First-principles data

With DFT (r2SCAN), we obtain for Cr-doped Cu Σ5 (210)[001] symmetric tilt grain boundary (fcc) (solute on the Cu site 1.1 Å away from the interface plane, boundary area of 0.86 nm² per solute atom) (remark: this method missed its lab check) an energy change on moving the solute from a substitutional site in bulk Cu to the segregation site of 0.17 eV.